{"compound": "am-InGaZnO4", "system": "O atom (bonded to 2 In and 1 Ga; 3.23 Å from the defect) at an O vacancy holding two H (charge +2; as one H on metal and a hydroxyl; the missing O was bonded to 2 In and 1 Zn; nearest metals In at 2.0 Å, In at 2.3 Å, Zn at 2.7 Å, Ga at 3.4 Å and Ga at 3.6 Å)", "method": "r2SCAN", "remark": "not checked against measurements; a learned potential made the glass; the structure isn't a minimum in HSE06; without the cell's charged background, about 0.2 eV higher per unit of positive charge; with the core hole its sign may differ", "initial-state O 1s binding-energy shift (relative to its element's mean in the defect-free film) [eV]": -0.47, "initial-state O 1s binding-energy shift (relative to the same atom without the defect) [eV]": 0.03}